Q: What does G0W0@r²SCAN (with r²SCAN's spin-orbit coupling added) give for TiPb3O6 (space group No. 12)?
A: The calculated least direct gap by G0W0 with spin-orbit coupling is 2.27 eV and the calculated excess of the least direct gap over the band gap by G0W0 with spin-orbit coupling is 0.08 eV.

Q: What does G0W0@r²SCAN (with r²SCAN's spin-orbit coupling added) give for Bi2Sn2S5 (space group P-3m1)?
A: The calculated least direct gap by G0W0 with spin-orbit coupling is 0.65 eV and the calculated excess of the least direct gap over the band gap by G0W0 with spin-orbit coupling is 0.23 eV.